Be2SnSiSb4 (space group I-4) by AMSET without the carriers' screening of phonons (r2SCAN's bands fitted to HSE06's, with spin-orbit coupling) → mobility of electrons at 900 K by AMSET 316 cm²/(V s), peak power factor with electrons at 900 K by AMSET 40.0 μW/(cm K²), Seebeck coefficient with 10¹⁹ electrons per cm³ at 900 K by AMSET -260 μV/K, peak figure of merit with electrons at 900 K for an assumed lattice 1.29, mobility of electrons at 900 K by AMSET along the second-best axis 395 cm²/(V s), rate at which polar phonons scatter electrons in the pure crystal at 900 K 14.8 per ps
MgZnTeSe (space group R3m) by AMSET without the carriers' screening of phonons (r2SCAN's bands fitted to HSE06's, with spin-orbit coupling) → mobility of electrons at 900 K by AMSET 67 cm²/(V s), peak power factor with electrons at 900 K by AMSET 5.5 μW/(cm K²), Seebeck coefficient with 10¹⁹ electrons per cm³ at 900 K by AMSET -222 μV/K, peak figure of merit with electrons at 900 K for an assumed lattice 0.34, mobility of electrons at 900 K by AMSET along the second-best axis 67 cm²/(V s), rate at which polar phonons scatter electrons in the pure crystal at 900 K 130.6 per ps